compound	space group	method	Voigt–Reuss–Hill shear modulus [GPa]	Hill Young's modulus EH [GPa]	single-crystal elastic constant C11 [GPa]	single-crystal elastic constant C12 [GPa]	single-crystal elastic constant C13 [GPa]	single-crystal elastic constant C33 [GPa]
Rh4Ga3Ge	P4/mmm	SevenNet-l3i5 (machine-learned potential)	25.18	72.08	211.8	167.6	155.9	196.5